Calculated properties

| Crystal | Case | Functional | Remark | Result |
|---|---|---|---|---|
| a-SiO2 with a surface OH coverage of 4.1 per nm² | reaction O-H* + Ru(tmm)(CO)3 → O-Ru(CO)3(tmm·H)* (Ru(tmm)(CO)3 = tricarbonyl(trimethylenemethane)ruthenium) at a full inhibitor layer of butanoic acid (bound by nPrCOOH + OH* → C4H7O2* + H2O; 3.4 per nm²), 1.45 nm² periodic slab, gas held at 10 Pa | transition-state theory on optB88-vdW//r2SCAN+rVV10 | not checked against measurements; an unconfirmed saddle; one patch of a glass that a learned potential made; the product can fall back, so it assumes a further step that takes 1 s; the slab has a lower form; with estimated vibrations | log10 of the net rate per site in s⁻¹ at 150 °C, ignoring competing reactions -20.9; log10 of the net rate per site in s⁻¹ at 250 °C, ignoring competing reactions -19.6; log10 of the net rate per site in s⁻¹ at 350 °C, ignoring competing reactions -18.8 |
| clean (110) facet of W | reaction AlMe3 → C3H8Al* + H* (by C-H scission; AlMe3 = trimethylaluminium) at a full inhibitor layer of acetic acid (bound by AcOH → C2H3O2* + ½ H2; 7.4 per nm²), less one molecule per cell,, 1.48 nm² periodic slab, gas held at 10 Pa | transition-state theory on rev-vdW-DF2//r2SCAN+rVV10 | not checked against measurements; assumes that the H is carried off; the inhibitors move aside, over an unknown barrier; with estimated vibrations | log10 of the net rate per site in s⁻¹ at 150 °C, ignoring competing reactions -9.6; log10 of the net rate per site in s⁻¹ at 250 °C, ignoring competing reactions -8.2; log10 of the net rate per site in s⁻¹ at 350 °C, ignoring competing reactions -7.2 |
| amorphous Si3N4 with 4.3 NH2 and 4.3 NH per nm² | reaction N-[C3H7Cl2Si]* + Hf(NMe2)4 → N-Hf(NMe2)3* + [C3H7Cl2Si]NMe2 (Hf(NMe2)4 = tetrakis(dimethylamido)hafnium) at a full inhibitor layer of trichloro(propyl)silane (bound by Si(nPr)Cl3 + H* → SiC3H7Cl2* + HCl; 2.6 per nm²), less one molecule per cell,, 1.16 nm² cell, gas at 10 Pa | transition-state theory on r2SCAN+rVV10 | not checked against measurements; a higher saddle may lie on the way; from a constrained structure, not a true saddle; its edge-sharing tetrahedra may be unusually reactive; one patch of a glass that a learned potential made; the separated products may be too high; the slab has a lower form; with estimated vibrations | log10 of the net rate per site in s⁻¹ at 150 °C, ignoring competing reactions -32.9; log10 of the net rate per site in s⁻¹ at 250 °C, ignoring competing reactions -27.9; log10 of the net rate per site in s⁻¹ at 350 °C, ignoring competing reactions -24.5 |
| clean (0001) facet of Ru | reaction HfCp(NMe2)3 → Hf(C5H5)(NMe2)2* + NMe2* (HfCp(NMe2)3 = (cyclopentadienyl)tris(dimethylamido)hafnium) at a full inhibitor layer of acetic acid (bound by AcOH → C2H3O2* + ½ H2; 7.6 per nm²), 1.57 nm² periodic slab, gas held at 10 Pa | transition-state theory on optB88-vdW//r2SCAN+rVV10 | not checked against measurements; a structure isn't fully relaxed; a surface atom is drawn up, over an unknown barrier; from a constrained structure, not a true saddle; the final products' energy is unknown; with estimated vibrations | log10 of the net rate per site in s⁻¹ at 150 °C, ignoring competing reactions -80.7; log10 of the net rate per site in s⁻¹ at 250 °C, ignoring competing reactions -66.6; log10 of the net rate per site in s⁻¹ at 350 °C, ignoring competing reactions -57.0 |
| a-HfO2 with a surface OH coverage of 6.7 per nm² | reaction O-H* + HfCl4 → O-HfCl3* + HCl at a full inhibitor layer of CF3COOH (bound by CF3COOH + OH* → C2O2F3* + H2O; 4.2 per nm²), less one molecule per cell,, 1.19 nm² periodic slab, gas held at 10 Pa | transition-state theory on r2SCAN+rVV10 | not checked against measurements; from a constrained structure, not a true saddle; one patch of a glass that a learned potential made; the products lie above the transition state; with estimated vibrations | log10 of the net rate per site in s⁻¹ at 150 °C, ignoring competing reactions -2.1; log10 of the net rate per site in s⁻¹ at 250 °C, ignoring competing reactions -1.4; log10 of the net rate per site in s⁻¹ at 350 °C, ignoring competing reactions -0.9 |
| a-Ta2O5 with a surface OH coverage of 4.7 per nm² | reaction O-H* + HfCp2Me2 → O-Hf(C5H5)Me2* + CpH (HfCp2Me2 = bis(cyclopentadienyl)dimethylhafnium), 1.27 nm² periodic slab, gas held at 10 Pa | transition-state theory on rev-vdW-DF2//r2SCAN+rVV10 | this method missed its lab check on sticking probabilities; one patch of a glass that a learned potential made; the slab has a lower form; with estimated vibrations | log10 of the net rate per site in s⁻¹ at 150 °C, ignoring competing reactions -5.1; log10 of the net rate per site in s⁻¹ at 250 °C, ignoring competing reactions -4.6; log10 of the net rate per site in s⁻¹ at 350 °C, ignoring competing reactions -4.2; log10 of the net rate per site in s⁻¹ at 450 °C, ignoring competing reactions -3.9 |
| clean (110) facet of Mo | reaction HfCpCl3 → Hf(C5H5)Cl2* + Cl* (HfCpCl3 = trichloro(cyclopentadienyl)hafnium), 1.12 nm² periodic slab, gas held at 10 Pa | transition-state theory on rev-vdW-DF2//r2SCAN+rVV10 | this method missed its lab check on sticking probabilities; an upper limit; no saddle was found; the adsorbed molecule has a nearly broken bond | log10 of the net rate per site in s⁻¹ at 150 °C, ignoring competing reactions 4.1; log10 of the net rate per site in s⁻¹ at 250 °C, ignoring competing reactions 4.1; log10 of the net rate per site in s⁻¹ at 350 °C, ignoring competing reactions 4.1; log10 of the net rate per site in s⁻¹ at 450 °C, ignoring competing reactions 4.0 |